crystal, system, theory, remark, result
a-Al2O3 (7.2 OH/nm²), "reaction O-H* + SiMe3(NMe2) → O-SiMe3* + HNMe2 (SiMe3(NMe2) = (dimethylamino)trimethylsilane), 1.11 nm² cell, gas at 10 Pa", transition-state theory on rev-vdW-DF2//r2SCAN+rVV10, not checked against measurements; one patch of a glass that a learned potential made; the slab has a lower form, Arrhenius activation energy for desorption of the gaseous product at 250 °C 0.70 eV; log10 of the rate coefficient for desorption of the gaseous product in s⁻¹ at 250 °C 10.5
a-HfO2 (6.7 OH/nm²), "reaction HfCl4 → HfCl3* + Cl* at a full inhibitor layer of pinacolborane (bound by HBpin + H* → BC6H12O2* + H2; 3.3 per nm²), less one molecule per cell,, 1.19 nm² cell", r2SCAN+rVV10, one patch of a glass that a learned potential made, QTAIM charge of the reacting O atom at the transition state -1.37 e; QTAIM charge of the reacting Cl atom at the transition state -0.73 e
a-SiO2 (4.1 OH/nm²), "reaction O-[C5H10F3Si]* + MoO2Cl2 → O-MoOCl2(O[C5H10F3Si])* at a full inhibitor layer of (dimethylamino)dimethyl(3,3,3-trifluoropropyl)silane (bound by SiMe2(C2H4CF3)(NMe2) + H* → SiC5H10F3* + C2H7N; 2.1 per nm²), 1.45 nm² cell, gas at 10 Pa", transition-state theory on r2SCAN+rVV10, "not checked against measurements; an unconfirmed saddle; one patch of a glass that a learned potential made; the product can fall back, so it assumes a further step that takes 1 s; the slab has a lower form; with estimated vibrations", "log10 of the net rate per site in s⁻¹ at 250 °C, for this reaction in the absence of competing ones -14.1; log10 of the net rate per site in s⁻¹ at 400 °C, for this reaction in the absence of competing ones -11.7; log10 of the net rate per site in s⁻¹ at 550 °C, for this reaction in the absence of competing ones -12.0"
a-Si3N4 with an areal density of 4.3 per nm² for NH2 and 4.3 per nm² for NH, "bis(ethylcyclopentadienyl)ruthenium adsorbed on a full inhibitor layer of pinacolborane (bound by HBpin + H* → BC6H12O2* + H2; 1.7 per nm²), 1.16 nm² cell", transition-state theory on rev-vdW-DF2//r2SCAN+rVV10, not checked against measurements; one patch of a glass that a learned potential made; the slab has a lower form; with estimated vibrations, log10 of the first-order rate constant for molecular desorption in s⁻¹ at 150 °C 11.9
clean Ru(0001), "reaction Ru(tmm)(CO)3 → Ru(tmm)(CO)2* + CO* (Ru(tmm)(CO)3 = tricarbonyl(trimethylenemethane)ruthenium) at a full inhibitor layer of p-toluidine (bound by toluidine → C7H8N* + ½ H2; 1.9 per nm²), 1.57 nm² cell, gas at 10 Pa", transition-state theory on optB88-vdW//r2SCAN+rVV10, "not checked against measurements; from a constrained structure, not a true saddle; the inhibitors move aside, over an unknown barrier; the top may be a constrained point on the way into the layer; with estimated vibrations", log10(k/s⁻¹) from the adsorbed state at 250 °C 3.0
clean Cu(111), "tricarbonyl(1,3-cyclohexadiene)ruthenium adsorbed on a full inhibitor layer of acetylacetone (enol) (bound by Hacac → C5H7O2* + ½ H2; 2.7 per nm²), less one molecule per cell,, 1.48 nm² cell, gas at 10 Pa", transition-state theory on optB88-vdW//r2SCAN+rVV10, "not checked against measurements; the inhibitors move aside, over an unknown barrier; with estimated vibrations", "lg θeq for molecular adsorption at 250 °C, with no reactions considered -2.7"
0.50 ML O/Mo(110) in the (2×1) phase (3-fold hollow sites), "reaction Hf(NEtMe)4 → C12H31HfN4* + H* (by C-H scission, on the surface's metal atoms; Hf(NEtMe)4 = tetrakis(ethylmethylamido)hafnium), 1.12 nm² cell", r2SCAN+rVV10, crowded by its periodic images; other bonds change too, C–H separation at the saddle point for the bond that breaks 1.37 Å; TS imaginary frequency (lower bound) 336 cm⁻¹; ZPE(TS) − ZPE(separated reactants) -0.01 eV
"amorphous MoO3 with an OH density of 4.1 nm⁻², as a model of native Mo oxide", "tricarbonyl(trimethylenemethane)ruthenium adsorbed on a full inhibitor layer of pyridine (bound by pyridine → C5H4N* + H*; 2.0 per nm²), less one molecule per cell,, 1.46 nm² cell", r2SCAN+rVV10, one patch of a glass that a learned potential made, closest approach of the molecule's C to any surface H atom 2.32 Å; height of the precursor Ru atom above the topmost heavy atom of the undisturbed layer 1.1 Å; net charge of the adsorbed molecule by Bader charge analysis 0.03 e
clean W(110), "reaction Ta(NtBu)(NMe2)3 → Ta(NtBu)(NMe2)2* + NMe2* (Ta(NtBu)(NMe2)3 = (tert-butylimido)tris(dimethylamido)tantalum) at a full inhibitor layer of aniline (bound by aniline → C6H6N* + ½ H2; 2.7 per nm²), less one molecule per cell,, 1.48 nm² cell, gas at 10 Pa", transition-state theory on optB88-vdW//r2SCAN+rVV10, not checked against measurements; its electronic state is in doubt; with estimated vibrations, log10(k/s⁻¹) from the adsorbed state at 250 °C -0.7
"Si(100)-(2×1), with one H on each dimer atom, carrying the product of Mo(MeCp)(CO)2(NO) → Mo(MeCp)(CO)(NO)* + CO", "H2 adsorbed, 1.18 nm² cell", transition-state theory on r2SCAN+rVV10, not checked against measurements, log10 of the prefactor of molecular desorption in s⁻¹ at 250 °C 11.9; log10 of the first-order rate constant for molecular desorption in s⁻¹ at 150 °C 12.2; log10 of the first-order rate constant for molecular desorption in s⁻¹ at 250 °C 12.2; log10 of the first-order rate constant for molecular desorption in s⁻¹ at 350 °C 12.1; log10 of the first-order rate constant for molecular desorption in s⁻¹ at 450 °C 12.0
"amorphous WO3 with 4.1 OH per nm² (a model of tungsten's native oxide), carrying the product of O-H* + Ru(acac)3 → O-Ru(acac)2* + Hacac", "reaction Ru(acac)2* + H2 → RuH(acac)* + Hacac, 1.46 nm² cell", rev-vdW-DF2//r2SCAN+rVV10, "not checked against measurements; an approximate top, which may be no true saddle; an unconfirmed saddle; one patch of a glass that a learned potential made; the precursor's own reaction is doubtful", activation barrier from the adsorbed state 1.49 eV; ETS relative to the separated reactants 1.41 eV
bare TiN(100), "reaction MoO2Cl2 → MoO2Cl* + Cl* at a full inhibitor layer of 2,2,6,6-tetramethyl-3,5-heptanedione (enol) (bound by Hthd → C11H19O2* + ½ H2; 1.7 per nm²), 1.78 nm² cell, gas at 10 Pa", transition-state theory on rev-vdW-DF2//r2SCAN+rVV10, "not checked against measurements; from a constrained structure, not a true saddle; its electronic state is in doubt; the adsorbed precursor is ionized, so this holds only at about one per cell; the rate leaves out the wait in a deeper state, so may be far too fast; the top may be a constrained point on the way into the layer; with estimated vibrations", kB T² d ln k/dT for the reaction from the adsorbed state at 400 °C 0.30 eV; log10(k/s⁻¹) from the adsorbed state at 400 °C 10.0
pristine Si–Co–Si trilayer-terminated CoSi2(111), "reaction MoO2Cl2 → MoO2Cl* + Cl* at a full inhibitor layer of aniline (bound by aniline → C6H6N* + H*; 3.6 per nm²), less one molecule per cell,, 1.10 nm² cell", optB88-vdW//r2SCAN+rVV10, not checked against measurements, "ΔE, separated reactants → adsorbed products -2.92 eV"
"fully H-terminated Si0.5Ge0.5(100)-(2×1), every dimer atom bearing one H, relative to amorphous SiO2 carrying 4.1 OH per nm²", "initial uptake of SiH3Cl with no inhibitor, precursor at 10 Pa", transition-state theory on rev-vdW-DF2//r2SCAN+rVV10 (no better than guessing on published processes), "this method missed its lab check on sticking probabilities; first steps on ideal surfaces, not a film's selectivity; one patch of a glass that a learned potential made; the slab has a lower form; this approach missed its lab check on selectivity", "uptake-rate ratio, H-terminated SiGe over SiO2, as log10, at 400 °C -4.1; uptake-rate ratio, H-terminated SiGe over SiO2, as log10, at 500 °C -3.4; uptake-rate ratio, H-terminated SiGe over SiO2, as log10, at 600 °C -2.8"
hydroxylated m-ZrO2(-111) slab carrying 4.5 bridging OH per nm², "reaction Zr(NMe2)4 → Zr(NMe2)4* (between the inhibitors; Zr(NMe2)4 = tetrakis(dimethylamido)zirconium) at a full inhibitor layer of butanethiol (bound by BuSH + OH* → C4H9S* + H2O; 3.0 per nm²), less one molecule per cell,, 1.33 nm² cell, gas at 10 Pa", transition-state theory on rev-vdW-DF2//r2SCAN+rVV10, "not checked against measurements; a lower path may exist; from a constrained structure, not a true saddle; the product can fall back, so it assumes a further step that takes 1 s; the top may be a constrained point on the way into the layer; with estimated vibrations", "log10 of the net rate per site in s⁻¹ at 150 °C, for this reaction in the absence of competing ones -5.0; log10 of the net rate per site in s⁻¹ at 250 °C, for this reaction in the absence of competing ones -8.1; log10 of the net rate per site in s⁻¹ at 350 °C, for this reaction in the absence of competing ones -10.2"